B7AsP6 in R3
functional: r2SCAN
calculated band gap: 1.4 eV

TlIn₂Ga₂O₁₀As in R3̄, rhombohedral
functional: r2SCAN+rVV10
net moment: 0.0 μB/atom